formula & symmetry & system & experiment & theory & remark & formation energy [eV/atom] \\
\hline
TaIrCu4 & F-43m & - & - & DFT (PBEsol) & - & -0.15 \\
Au2Ni2Co2Mn2N & Fmmm, no. 69 & - & - & SevenNet-l3i5 (machine-learned potential) & - & 0.01 \\
TiZrTe2Se2 & P2/m, no. 10 & - & - & r2SCAN+D3(BJ) & - & -1.18 \\
Ru2MoTi3 & P4/mmm, no. 123 & - & - & BEEF-vdW & doubtful: it includes the strain energy of another functional's geometry & -0.52 \\
Zn2Cd2SSe2Te & Amm2 & - & - & PBEsol+D3(BJ) & doubtful: it includes the strain energy of another functional's geometry & -0.48 \\
Pd2MnO6 & P-31m, no. 162 & - & - & hybrid DFT (HSE06) & doubtful: it includes the strain energy of another functional's geometry & -0.66 \\
Bi3SbS2Se4 & Pm, no. 6 & - & - & r2SCAN+D3(BJ)+SOC & - & -0.32 \\
Nb3Ti3Ge4 & Amm2, no. 38 & - & - & r2SCAN+rVV10 & doubtful: it includes the strain energy of another functional's geometry & -0.66 \\
SnSi3O8 & P3m1 & - & - & MACE-MPA-0 (machine-learned potential) & - & -2.50 \\
Hf2Ti2SnS10 & C2/m & - & - & SOGGA & doubtful: it includes the strain energy of another functional's geometry & -1.21 \\
AlVO4 (aluminum vanadate) & F-43m, no. 216 & - & - & revTPSS & doubtful: it includes the strain energy of another functional's geometry & -2.54 \\
RhLa3O7 & Cmcm, no. 63 & - & - & DFT (r2SCAN) & - & -2.82 \\
Ag4V3Hf3 & Amm2, no. 38 & - & - & hybrid DFT (HSE06) & - & 0.08 \\
Pd5ZrSc4 & P4/mmm, no. 123 & - & - & BLYP & doubtful: it includes the strain energy of another functional's geometry & -0.89 \\
ScSbO4 & P21/c & - & - & SevenNet-l3i5 (machine-learned potential) & - & -2.33 \\
WCl3Br & Immm, no. 71 & - & - & hybrid DFT (HSE06) & doubtful: it includes the strain energy of another functional's geometry & -0.81 \\
RhIrFeSc & F-43m, no. 216 & - & - & DFT (PBEsol) & - & -0.42 \\
In3YLa2Se4S2 & P-1, no. 2 & - & - & DFT (r2SCAN) & - & -1.58 \\
ZnCa2O3 & Cmc21, no. 36 & - & - & hybrid DFT (HSE06) & - & -2.43 \\
Al2YbGe2 & P-3m1, no. 164 & - & - & PET-OMat-S (machine-learned potential) & doubtful: it relaxed to a cell whose proportions differ from the given one's by over 8% & -0.38 \\
GaSc3 & Pm-3m, no. 221 & - & - & WC & doubtful: it includes the strain energy of another functional's geometry & -0.34 \\
alpha-V2O5 & Pmmn & - & formation enthalpy -373 kcal/mol, or -2.31 eV/atom (298 K) & r2SCAN+rVV10 & doubtful: it relaxed to a cell whose proportions differ from the given one's by over 8% & -2.50 \\
K2RbFrBr4 & P2/m, no. 10 & - & - & hybrid DFT (HSE06) & - & -1.90 \\
ordered Ba0.5Ca0.5Au & Fm-3m, no. 225 & - & - & DFT (PBEsol) & - & -0.64 \\
GaPdCaSr & Amm2, no. 38 & - & - & hybrid DFT (HSE06) & doubtful: it includes the strain energy of another functional's geometry & -0.60 \\
RhIrSr6C6P4N2 & Pm, no. 6 & - & - & DFT (PBEsol) & - & -0.34 \\
ordered InAs0.5Sb0.5 & P4/nmm, no. 129 & - & - & DFT (r2SCAN) & - & -0.06 \\
In2Se (indium(I) selenide) & P-3m1, no. 164 & - & - & rMS-RPBEl & doubtful: it includes the strain energy of another functional's geometry & -0.23 \\
PdPtTe3S & P3m1, no. 156 & two-dimensional crystal, 1L & - & r2SCAN+D3(BJ) & - & -0.24 \\
ZrSc3 & P-6m2, no. 187 & - & - & DFT (r2SCAN) & - & 0.00 \\
V6PdPtSi3Ge & Pm, no. 6 & - & - & MS-PBEl & doubtful: it includes the strain energy of another functional's geometry & -0.42 \\
V3HfC4 & R-3m, no. 166 & - & - & DFT (PBEsol) & - & -0.58 \\